DFT results

compound; system; method; result
second transition state in the aqueous cleavage of the Si-N bond of Si(OH)3-N(SiH3)2 (a cluster model of silicon nitride) by NH2OH (by its O); "3 further explicit waters, etchant at 1 mol/L, associative path; at this point: H transfer"; ωB97M-V/SMD//B3LYP-D4; "Wiberg bond index of the Si–N bond to the leaving group 0.46; IAO atomic charge at the Si centre 1.82 e; partial charge on the leaving nitrogen from intrinsic atomic orbital analysis -1.22 e"
second saddle point on the path by which HF and H3O⁺ together cleave the Si–N bond of the SiCN model compound Si(CH3)(OH)2-NHSiH3 in water; "3 further explicit waters, etchant at 1 mol/L, its parts already together, associative path; at this point: H transfer"; ωB97M-V/SMD//B3LYP-D4; "Wiberg bond index of the Si–N bond to the leaving group 0.39; IAO atomic charge at the Si centre 1.82 e; partial charge on the leaving nitrogen from intrinsic atomic orbital analysis -0.95 e"
sixth transition state in the aqueous cleavage of the Si-N bond of Si(NH2)2F-N(SiH3)2 (a cluster model of silicon nitride) by water; "3 further explicit waters, in pure water, associative path; at this point: H transfer"; ωB97M-V/SMD//B3LYP-D4; "Wiberg bond index of the Si–N bond to the leaving group 0.40; IAO atomic charge at the Si centre 1.79 e; partial charge on the leaving nitrogen from intrinsic atomic orbital analysis -1.09 e"
first transition state for cleavage of the Si-N bond in the silicon nitride cluster model SiF3-N(SiH3)2 by aqueous H2F3⁻; "3 further explicit waters, etchant at 1 mol/L, associative path; at this point: Si-F forms"; ωB97M-V/SMD//B3LYP-D4; "Wiberg bond index of the Si–N bond to the leaving group 0.82; IAO atomic charge at the Si centre 2.03 e; partial charge on the leaving nitrogen from intrinsic atomic orbital analysis -1.35 e; WBI of the forming Si–F bond 0.13"
the third intermediate in the aqueous cleavage of the Si-N bond of SiF3-NHSiH3 (a cluster model of silicon nitride) by NH2OH (by its O); "3 further explicit waters, etchant at 1 mol/L, associative path; at this point: adduct"; ωB97M-V/SMD//B3LYP-D4; "Wiberg bond index of the Si–N bond to the leaving group 0.65; IAO atomic charge at the Si centre 1.90 e; partial charge on the leaving nitrogen from intrinsic atomic orbital analysis -1.19 e"
the second transition state in the aqueous cleavage of the Si-N bond of Si(OH)3-N(SiH3)2 (a cluster model of silicon nitride) by OH⁻; "3 further explicit waters, etchant at 1 mol/L, associative path; at this point: Si-N breaks and H transfer"; ωB97M-V/SMD//B3LYP-D4; "Wiberg bond index of the Si–N bond to the leaving group 0.23; IAO atomic charge at the Si centre 1.88 e; partial charge on the leaving nitrogen from intrinsic atomic orbital analysis -1.37 e"
first transition state in the aqueous cleavage of the Si-N bond of Si(NH2)3-N(CH3)SiH3 (a cluster model of SiCN) by acid hydrolysis with H3O⁺; "3 further explicit waters, etchant at 1 mol/L, associative path; at this point: Si-O forms"; ωB97M-V/SMD//B3LYP-D4; "Wiberg bond index of the Si–N bond to the leaving group 0.77; IAO atomic charge at the Si centre 1.72 e; partial charge on the leaving nitrogen from intrinsic atomic orbital analysis -1.02 e; WBI of the forming Si–O bond 0.17"
the first intermediate in the aqueous cleavage of the Si-N bond of SiF3-NHSiH3 (a cluster model of silicon nitride) by NH3; "3 further explicit waters, etchant at 1 mol/L, associative path; at this point: adduct"; ωB97M-V/SMD//B3LYP-D4; "Wiberg bond index of the Si–N bond to the leaving group 0.72; IAO atomic charge at the Si centre 1.96 e; partial charge on the leaving nitrogen from intrinsic atomic orbital analysis -1.18 e; Wiberg bond order of the new Si–O bond 0.68"
second transition state of the Si-N bond-breaking wet-etch reaction between aqueous H3PO4 and Si(NHSiH3)3-NH2 (SiN_x cluster model); "3 further explicit waters, etchant at 1 mol/L, associative path; at this point: H transfer"; ωB97M-V/SMD//B3LYP-D4; "Wiberg bond index of the Si–N bond to the leaving group 0.41; IAO atomic charge at the Si centre 1.71 e; partial charge on the leaving nitrogen from intrinsic atomic orbital analysis -0.76 e"
the second transition state in the aqueous cleavage of the Si-N bond of Si(NHSiH3)2F-NHSiH3 (a cluster model of silicon nitride) by F⁻ with NH4⁺; "3 further explicit waters, etchant at 1 mol/L, its parts already together, associative path; at this point: H transfer"; ωB97M-V/SMD//B3LYP-D4; "Wiberg bond index of the Si–N bond to the leaving group 0.58; IAO atomic charge at the Si centre 1.82 e; partial charge on the leaving nitrogen from intrinsic atomic orbital analysis -1.04 e"
fourth transition state in the aqueous cleavage of the Si-N bond of Si(NH2)2(OH)-NHSiH3 (a cluster model of silicon nitride) by NH3; "3 further explicit waters, etchant at 1 mol/L, associative path; at this point: Si-N breaks"; ωB97M-V/SMD//B3LYP-D4; "Wiberg bond index of the Si–N bond to the leaving group 0.16; IAO atomic charge at the Si centre 1.74 e; partial charge on the leaving nitrogen from intrinsic atomic orbital analysis -0.98 e"
the first transition state in the aqueous cleavage of the Si-N bond of Si(OH)3-NHSiH3 (a cluster model of silicon nitride) by H2F3⁻; "3 further explicit waters, etchant at 1 mol/L, associative path; at this point: Si-F forms"; ωB97M-V/SMD//B3LYP-D4; "Wiberg bond index of the Si–N bond to the leaving group 0.54; IAO atomic charge at the Si centre 1.88 e; partial charge on the leaving nitrogen from intrinsic atomic orbital analysis -0.96 e; WBI of the forming Si–F bond 0.14"
second saddle point along the path for aqueous-phase Si–N cleavage by OH⁻ in a Si(NHSiH3)2(OH)–NHSiH3 cluster representing silicon nitride; "3 further explicit waters, etchant at 1 mol/L, associative path; at this point: H transfer"; ωB97M-V/SMD//B3LYP-D4; "Wiberg bond index of the Si–N bond to the leaving group 0.48; IAO atomic charge at the Si centre 1.74 e; partial charge on the leaving nitrogen from intrinsic atomic orbital analysis -1.04 e"
the second transition state in the aqueous cleavage of the Si-N bond of Si(OH)2-NH in the ring Si(OH)2NH(SiH2NH) (a cluster model of silicon nitride) by HF2⁻; "3 further explicit waters, etchant at 1 mol/L, associative path; at this point: Si-N breaks"; ωB97M-V/SMD//B3LYP-D4; "Wiberg bond index of the Si–N bond to the leaving group 0.23; IAO atomic charge at the Si centre 1.88 e; partial charge on the leaving nitrogen from intrinsic atomic orbital analysis -1.00 e"
second intermediate in the aqueous cleavage of the Si-N bond of Si(CH3)(NH2)2-NHSiH3 (a cluster model of SiCN) by F⁻; "3 further explicit waters, etchant at 1 mol/L, associative path; at this point: adduct"; ωB97M-V/SMD//B3LYP-D4; "Wiberg bond index of the Si–N bond to the leaving group 0.34; IAO atomic charge at the Si centre 1.71 e; partial charge on the leaving nitrogen from intrinsic atomic orbital analysis -0.97 e; Wiberg bond order of the new Si–F bond 0.48"
second transition state of NH3-aided water attack on the silicon nitride model cluster Si(NHSiH3)2(OH)-NHSiH3 in aqueous solution (Si–N cleavage pathway); "3 further explicit waters, etchant at 1 mol/L, associative path; at this point: H transfer"; ωB97M-V/SMD//B3LYP-D4; "Wiberg bond index of the Si–N bond to the leaving group 0.73; IAO atomic charge at the Si centre 1.73 e; partial charge on the leaving nitrogen from intrinsic atomic orbital analysis -1.17 e"